Computed values

Crystal & Symmetry & Method & Result \\
\hline
BaSrMgNbO6 & F-43m & r²SCAN & bare Drude plasma energy 1.82 eV; lowest plasmon energy 1.22 eV; width of the transparent region above the plasmon frequency 3.27 eV; solar absorptance of an opaque sample 81 %; light transmittance τv of a 10 nm layer 98 %; mean imaginary part of the interband dielectric function from 800 to 2500 nm 2.2 \\
orthorhombic Sc4AsS2 & Cmcm & r²SCAN & bare Drude plasma energy 2.25 eV; smallest eigenvalue of the unscreened plasma frequency tensor 2.19 eV; lowest plasmon energy 18.30 eV; Q_LSP (−ε′/ε″) at 633 nm 0.02; solar absorptance of an opaque sample 50 %; light transmittance τv of a 10 nm layer 41 % \\
Pd2CuGa & P4/mmm & r²SCAN & bare Drude plasma energy 4.59 eV; smallest eigenvalue of the unscreened plasma frequency tensor 3.95 eV; Q_LSP (−ε′/ε″) at 633 nm 0.37; solar absorptance of an opaque sample 35 %; light transmittance τv of a 10 nm layer 25 %; spectral width of the hyperbolic regime 0.00 eV \\
cubic Mg2PdAg & Fm-3m & r²SCAN & bare Drude plasma energy 8.31 eV; lowest plasmon energy 7.77 eV; Q_LSP (−ε′/ε″) at 633 nm 4.3; solar absorptance of an opaque sample 17 %; light transmittance τv of a 10 nm layer 54 %; mean imaginary part of the interband dielectric function from 800 to 2500 nm 13 \\
orthorhombic Ti2Ni3Ir3 & Pmmm & r²SCAN & bare Drude plasma energy 3.86 eV; smallest eigenvalue of the unscreened plasma frequency tensor 3.70 eV; lowest plasmon energy 23.71 eV; solar absorptance of an opaque sample 37 %; light transmittance τv of a 10 nm layer 8 %; spectral width of the hyperbolic regime 0.00 eV \\
orthorhombic Cu2PdTe4 & Imma & r²SCAN & bare Drude plasma energy 3.82 eV; smallest eigenvalue of the unscreened plasma frequency tensor 3.74 eV; lowest plasmon energy 16.59 eV; Q_LSP (−ε′/ε″) at 633 nm 0.42; solar absorptance of an opaque sample 36 %; light transmittance τv of a 10 nm layer 33 % \\
orthorhombic AgAl & Pmmn & r²SCAN & bare Drude plasma energy 6.72 eV; smallest eigenvalue of the unscreened plasma frequency tensor 6.02 eV; lowest plasmon energy 13.52 eV; Q_LSP (−ε′/ε″) at 633 nm 0.64; solar absorptance of an opaque sample 27 %; light transmittance τv of a 10 nm layer 16 % \\
tetragonal Ru3Ir5 & I-4m2 & r²SCAN & bare Drude plasma energy 9.01 eV; smallest eigenvalue of the unscreened plasma frequency tensor 8.44 eV; Q_LSP (−ε′/ε″) at 633 nm 0.58; solar absorptance of an opaque sample 21 %; light transmittance τv of a 10 nm layer 8 %; spectral width of the hyperbolic regime 0.00 eV \\
rhombohedral Mg4Ag3Zn & R-3m & r²SCAN & bare Drude plasma energy 8.09 eV; smallest eigenvalue of the unscreened plasma frequency tensor 7.96 eV; lowest plasmon energy 8.96 eV; Q_LSP (−ε′/ε″) at 633 nm 1.3; solar absorptance of an opaque sample 18 %; light transmittance τv of a 10 nm layer 19 % \\
tetragonal PtCu15Au4 & P4/mmm & r²SCAN & bare Drude plasma energy 6.50 eV; smallest eigenvalue of the unscreened plasma frequency tensor 6.27 eV; Q_LSP (−ε′/ε″) at 633 nm 1.0; solar absorptance of an opaque sample 24 %; light transmittance τv of a 10 nm layer 35 %; spectral width of the hyperbolic regime 0.00 eV \\
orthorhombic MnCr2IrO8 & Cmmm & r²SCAN+U & bare Drude plasma energy 1.49 eV; smallest eigenvalue of the unscreened plasma frequency tensor 0.92 eV; lowest plasmon energy 11.40 eV; solar absorptance of an opaque sample 69 %; light transmittance τv of a 10 nm layer 55 %; spectral width of the hyperbolic regime 0.00 eV \\
tetragonal MnCu4Au5 & P4/mmm & r²SCAN & bare Drude plasma energy 7.83 eV; smallest eigenvalue of the unscreened plasma frequency tensor 7.74 eV; Q_LSP (−ε′/ε″) at 633 nm 1.4; solar absorptance of an opaque sample 22 %; light transmittance τv of a 10 nm layer 40 %; spectral width of the hyperbolic regime 0.00 eV \\
LaRhTe & P3m1 & r²SCAN & bare Drude plasma energy 2.00 eV; smallest eigenvalue of the unscreened plasma frequency tensor 1.78 eV; lowest plasmon energy 13.60 eV; solar absorptance of an opaque sample 54 %; light transmittance τv of a 10 nm layer 33 %; spectral width of the hyperbolic regime 0.00 eV \\
hexagonal LaZrGe3 & P63/mmc & r²SCAN & bare Drude plasma energy 3.12 eV; lowest plasmon energy 15.35 eV; solar absorptance of an opaque sample 48 %; light transmittance τv of a 10 nm layer 21 %; spectral width of the hyperbolic regime 0.00 eV; mean imaginary part of the interband dielectric function from 800 to 2500 nm 26 \\
tetragonal SrRuIrGa2 & I-4m2 & r²SCAN & bare Drude plasma energy 3.67 eV; smallest eigenvalue of the unscreened plasma frequency tensor 2.37 eV; lowest plasmon energy 13.06 eV; Q_LSP (−ε′/ε″) at 633 nm 0.14; solar absorptance of an opaque sample 43 %; light transmittance τv of a 10 nm layer 34 % \\
orthorhombic LaMgIr & Pnma & r²SCAN & bare Drude plasma energy 3.29 eV; smallest eigenvalue of the unscreened plasma frequency tensor 2.86 eV; lowest plasmon energy 12.48 eV; solar absorptance of an opaque sample 43 %; light transmittance τv of a 10 nm layer 22 %; spectral width of the hyperbolic regime 0.00 eV \\
tetragonal BaCaSn3 & P42/mmc & r²SCAN & bare Drude plasma energy 3.21 eV; smallest eigenvalue of the unscreened plasma frequency tensor 2.93 eV; lowest plasmon energy 10.57 eV; Q_LSP (−ε′/ε″) at 633 nm 0.08; solar absorptance of an opaque sample 48 %; light transmittance τv of a 10 nm layer 29 % \\
CaHf2N3 & Immm & r²SCAN & bare Drude plasma energy 3.06 eV; smallest eigenvalue of the unscreened plasma frequency tensor 2.52 eV; lowest plasmon energy 13.10 eV; interband threshold energy Eib 0.34 eV; solar absorptance of an opaque sample 69 %; light transmittance τv of a 10 nm layer 67 % \\
tetragonal NbRh5Zn2 & I4/mmm & r²SCAN & bare Drude plasma energy 3.97 eV; smallest eigenvalue of the unscreened plasma frequency tensor 3.72 eV; lowest plasmon energy 21.25 eV; Q_LSP (−ε′/ε″) at 633 nm 0.02; solar absorptance of an opaque sample 35 %; light transmittance τv of a 10 nm layer 11 % \\
MnPd2Cu & Fm-3m & r²SCAN & bare Drude plasma energy 5.53 eV; Q_LSP (−ε′/ε″) at 633 nm 0.46; solar absorptance of an opaque sample 38 %; light transmittance τv of a 10 nm layer 29 %; mean imaginary part of the interband dielectric function from 800 to 2500 nm 33 \\
rhombohedral SrPdInGa & R3m & r²SCAN & bare Drude plasma energy 5.24 eV; smallest eigenvalue of the unscreened plasma frequency tensor 3.99 eV; lowest plasmon energy 2.80 eV; width of the transparent region above the plasmon frequency 0.00 eV; Q_LSP (−ε′/ε″) at 633 nm 0.65; solar absorptance of an opaque sample 40 % \\
hexagonal Ti4AuC2Bi & P-6m2 & r²SCAN & bare Drude plasma energy 3.49 eV; smallest eigenvalue of the unscreened plasma frequency tensor 2.79 eV; lowest plasmon energy 15.21 eV; Q_LSP (−ε′/ε″) at 633 nm 0.23; solar absorptance of an opaque sample 42 %; light transmittance τv of a 10 nm layer 29 % \\
Sc3Mg3Rh2 & P-62m & r²SCAN & bare Drude plasma energy 3.33 eV; smallest eigenvalue of the unscreened plasma frequency tensor 3.16 eV; lowest plasmon energy 11.79 eV; Q_LSP (−ε′/ε″) at 633 nm 0.40; solar absorptance of an opaque sample 37 %; light transmittance τv of a 10 nm layer 30 % \\
La2YCo2B2N3 & I4/mmm & r²SCAN & bare Drude plasma energy 2.68 eV; smallest eigenvalue of the unscreened plasma frequency tensor 2.13 eV; lowest plasmon energy 12.93 eV; solar absorptance of an opaque sample 60 %; light transmittance τv of a 10 nm layer 34 %; spectral width of the hyperbolic regime 0.00 eV \\